Calculated properties

[DFT (PBEsol)] U2AsN2 (P-3m1), (11-20) surface, 5.7 Å film: work function Φ = 3.05 eV
[rev-vdW-DF2] NbMo3S2Se6 (P3m1), neutral Mo interstitial (Mo_i), 36-atom cell: density of states within about 0.4 eV of the Fermi energy = 0.277 states/eV per atom
[r2SCAN+D3(BJ)] Zr4C2NO (R-3m), neutral missing O atom (v_O), 32-atom cell: density of states within about 0.4 eV of the Fermi energy = 0.291 states/eV per atom
[MACE-MPA-0 (machine-learned potential)] Ni6AuZn5 (P2/m): V/N = 12.5 Å^3/atom